Simulation summary

Within r2SCAN, an O atom (bonded to 1 In, 2 Ga and 1 Zn; 3.53 Å from the defect) at an O vacancy holding one H (charge +1; as H on metal; the missing O was bonded to 1 In, 1 Ga and 1 Zn; nearest metals Ga at 1.7 Å, Zn at 2.1 Å, In at 2.3 Å, Zn at 2.8 Å and Zn at 3.0 Å) in a-InGaZnO4 (remark: not checked against measurements; a learned potential made the glass; without the cell's charged background, about 0.2 eV higher per unit of positive charge; with the core hole its sign may differ) is found to have an O 1s BE shift (initial state only) vs. mean O BE of the defect-free film of -0.11 eV and an initial-state contribution to the O 1s binding energy shift, referenced to the same atom with no defect present of 0.15 eV.